KPt<sub>2</sub>Se<sub>3</sub> in R-3m by r2SCAN + SOC -> r2SCAN E<sub>g</sub> w/ SOC 0.91 eV
Ba2HBr2F in P-4m2 by r2SCAN + SOC -> r2SCAN E<sub>g</sub> w/ SOC 4.26 eV
Ba<sub>3</sub>YAs<sub>3</sub> in P2<sub>1</sub>/c by r2SCAN + SOC -> r2SCAN E<sub>g</sub> w/ SOC 1.60 eV
CdReO<sub>4</sub>Cl in C2/m by r2SCAN + SOC -> r2SCAN E<sub>g</sub> w/ SOC 3.41 eV
1T-HfSe2 in P-3m1 by r2SCAN + SOC -> r2SCAN E<sub>g</sub> w/ SOC 0.63 eV; vs expt.: band gap = 1.1 eV
CuSbOS in Pbcm by r2SCAN + SOC -> r2SCAN E<sub>g</sub> w/ SOC 0.82 eV
ordered Mg<sub>0.5</sub>Zn<sub>0.5</sub>WN<sub>2</sub> in P-3m1 by r2SCAN + SOC -> r2SCAN E<sub>g</sub> w/ SOC 0.76 eV
K<sub>2</sub>Mg(NH<sub>2</sub>)<sub>4</sub> in P2<sub>1</sub>/c by r2SCAN + SOC -> r2SCAN E<sub>g</sub> w/ SOC 3.07 eV
C<sub>11</sub>H<sub>11</sub>NO<sub>4</sub> in P-1 by r2SCAN + SOC -> r2SCAN E<sub>g</sub> w/ SOC 2.29 eV
CsRbPbF<sub>6</sub> in P312 by r2SCAN + SOC -> r2SCAN E<sub>g</sub> w/ SOC 4.61 eV
Rb<sub>3</sub>AsO<sub>3</sub>S in P2<sub>1</sub>/m by r2SCAN + SOC -> r2SCAN E<sub>g</sub> w/ SOC 3.91 eV
C10H11BrN4 in P-1 by r2SCAN + SOC -> r2SCAN E<sub>g</sub> w/ SOC 3.58 eV
C16H13NO in P-1 by r2SCAN + SOC -> r2SCAN E<sub>g</sub> w/ SOC 1.86 eV
LaNbNi<sub>2</sub>Sn<sub>2</sub> in Pmn2<sub>1</sub> by r2SCAN + SOC -> r2SCAN E<sub>g</sub> w/ SOC 0.28 eV
ordered Ba<sub>0.5</sub>Sr<sub>0.5</sub>AgAs in P-3m1 by r2SCAN + SOC -> r2SCAN E<sub>g</sub> w/ SOC 0.26 eV
Rb<sub>4</sub>GaBr<sub>5</sub> in I4 by r2SCAN + SOC -> r2SCAN E<sub>g</sub> w/ SOC 3.89 eV